Computed values

## Au6Ag15Zn10Ni2 [#8], closely spaced impurity pair
HSE06 results
remark: doubtful: it includes the strain energy of another functional's geometry
energy change ΔE on forming the pair from isolated defects: 0.365 eV

## Ga3Al19In2Sb24 [#157], mid pair
MS-B86bl results
remark: doubtful: it includes the strain energy of another functional's geometry
energy change ΔE on forming the pair from isolated defects: -0.016 eV